Computed values

Task: estimate the HSE06 result for Hf4 N4 Nb1(001) surface in I4/m, tetragonal (9.1 Å film) (remark: doubtful: it includes the strain energy of another functional's geometry).
Answer: specific surface energy 1.72 J m⁻²